PBEsol+D3(BJ) run on (100) tetragonal In4AlN5 surface (space group I-4m2, #119), thickness t = 5.1 Å (remark: doubtful: the cells may differ in a second way, such as a distortion that only some of them made, so their differences needn't come from the stated change) finished: ionization potential = 5.0 eV
DFT (LDA) run on monoclinic cadmium diarsenide (CdAs2) (space group P21/c, #14), (001)-oriented surface, thickness t = 8.2 Å finished: ionization potential = 4.7 eV
HSE12s run on (100) zircon gadolinium vanadate surface, thickness t = 10.8 Å finished: ionization potential = 8.6 eV
r²SCAN+D4 run on (10-10) trigonal Na6OTe2 surface (space group P-3m1, #164), thickness t = 17.6 Å finished: ionization potential = 4.7 eV
DFT-PBEsol run on (100) tetragonal Cd2SnGeAs4 surface (space group I-42m, #121), thickness t = 11.8 Å finished: ionization potential = 5.0 eV
TPSS run on (010) monoclinic Sr2HfPbO6 surface (space group P21/c, #14), thickness t = 11.8 Å finished: ionization potential = 6.0 eV
TASK run on AgBO2 (space group I-42d), (110) surface, 11.5 Å film finished: ionization potential = 5.5 eV
hybrid DFT (HSE06) run on AgSbGa2S5, 2D sheet (remark: doubtful) finished: ionization potential = 4.2 eV